Simulation summary

DFT-r2SCAN gives Pd9Au2Zn (P4/mmm, tetragonal) a plasma frequency of 5.43 eV, a rms Fermi velocity of 3.96 ×10⁵ m/s, a resistivity times mean free path of 8.43 ×10⁻¹⁶ Ω m², a lowest plasma frequency of 5.04 eV, a highest plasma frequency of 5.61 eV and a resistivity times mean free path along best axis of 8.05 ×10⁻¹⁶ Ω m².
DFT-r2SCAN gives Pd3AuO6 (Cmmm, orthorhombic) a plasma frequency of 2.20 eV, a rms Fermi velocity of 3.05 ×10⁵ m/s, a resistivity times mean free path of 32.6 ×10⁻¹⁶ Ω m², a lowest plasma frequency of 2.00 eV, a highest plasma frequency of 2.50 eV and a resistivity times mean free path along best axis of 26.7 ×10⁻¹⁶ Ω m².
r2SCAN+rVV10 gives Au3Bi2Sb2 (C2/m, monoclinic) a plasma frequency of 5.78 eV, a rms Fermi velocity of 9.29 ×10⁵ m/s, a resistivity times mean free path of 14.5 ×10⁻¹⁶ Ω m², a lowest plasma frequency of 4.25 eV, a highest plasma frequency of 7.00 eV and a resistivity times mean free path along best axis of 10.7 ×10⁻¹⁶ Ω m².
DFT-r2SCAN gives Sc3NiRh2 (P4/mmm, tetragonal) a plasma frequency of 4.64 eV, a rms Fermi velocity of 5.35 ×10⁵ m/s, a resistivity times mean free path of 13.1 ×10⁻¹⁶ Ω m², a lowest plasma frequency of 3.79 eV, a highest plasma frequency of 5.98 eV and a resistivity times mean free path along best axis of 8.47 ×10⁻¹⁶ Ω m².